According to rev-vdW-DF2, the reaction W(OH)* → W* + OH* on W(110) has a TS W···O distance (bond cleavage) of 2.93 angstrom, an absolute value of the transition-state imaginary frequency, frozen slab of 147 cm^-1, a transition-state net Bader charge of the adsorbate of -0.65 e and a ZPE difference between transition state and initial state of 0.00 eV.